Computed values

We ran r2SCAN on r2SCAN+rVV10 geometries on a surface Mo atom (bonded to 10 Mo, and to Cl of the adsorbate; 0.1 Å above the adsorbate-free surface's top heavy atom; one of 3 alike) beside intact adsorbed SiHCl3 on clean (110) surface of molybdenum (at a coverage of 0.89/nm²) (remark: at best metastable, as a reacted form is lower) and found that its ground-state q_Bader(Mo) is 0.04 e and its Mo Bader charge (core-hole state, incl. hole charge) is -0.39 e.